Calculated properties

MnGaAl2 [I4/mmm] was studied in HISS (remark: doubtful; without LO-TO splitting), where its highest zone-center phonon equals 293 cm-1.
MgZrRuRh [#216] was studied in WC, where its theoretical band gap equals 0.00 eV.
Cd$_{4}$Cl$_{3}$FAt$_{4}$ [#121] was studied in r2SCAN+D3(BJ), where its lowest optical phonon at the zone centre (negative if imaginary) equals -89.69 cm⁻¹.
Within PBEsol, RbCrF6 [R-3] (-3.6% biaxial strain in the (0001) plane) is found to have a lowest optical phonon at the zone centre (negative if imaginary) of 58.52 cm⁻¹.
Within rigid-ion Morse (force field), magnesium metastannate [#11] (-2.4% uniaxial strain along [010], other dimensions held) is found to have an energy relative to the unstrained cell of 6.060 meV/atom and a uniaxial stress, positive in tension of -6.329 GPa.
NaNbS$_{3}$ [#148] was studied in vdW-DF-cx, where its shear modulus (Hill average) equals 14.80 GPa, its Young's modulus (Hill average) equals 38.99 GPa, its elastic constant C11 equals 84.07 GPa, its elastic constant C12 equals 48.03 GPa and its elastic constant C13 equals 15.30 GPa.
Within SOGGA11, Ru2CoPtNi2Al6 [I4mm] is found to have a volume of 13.2 Å³/atom.
HfMoCN [#157] was studied in r²SCAN, where its volume equals 11.9 Å³/atom.
Within PBEsol, W$_{2}$AlRh [#25] (remark: without LO-TO splitting) is found to have a highest zone-center phonon of 339 cm-1.
SrMgSF$_{2}$ [#99] was studied in PET-MAD-S 1.6 (machine-learned potential), where its formation energy equals -3.25 eV/atom.
Within PBEsol, RbYF$_{4}$ [#123] (remark: without LO-TO splitting) is found to have a highest zone-center phonon of 410 cm-1.
Within PBEsol, SmBi$_{2}$O$_{4}$Br [#123] is found to have a theoretical band gap of 0.00 eV.
GaAl$_{2}$NP$_{2}$ [#44] (at 4.5 GPa) was studied in PET-OMAD-S+D3(BJ) (machine-learned potential), where its mean lattice thermal conductivity at 300 K equals 31.86 W/(m K) and its mean lattice thermal conductivity at 300 K with a single isotope of each element equals 32.48 W/(m K).
La$_{2}$Pt$_{2}$Al [#71] (on the lattice of La2Ni2Al) was studied in PBEsol, where its lowest optical phonon at the zone centre (negative if imaginary) equals 80.48 cm⁻¹.
Within PET-MAD-S 1.6 (machine-learned potential), Pb$_{3}$SnS$_{4}$ [#166] (at 8 GPa) is found to have a lowest optical phonon at the zone centre (negative if imaginary) of 48.81 cm⁻¹.
Within PBEsol, Ni6Zn2N [P4/mmm] is found to have a volume of 10.5 Å³/atom.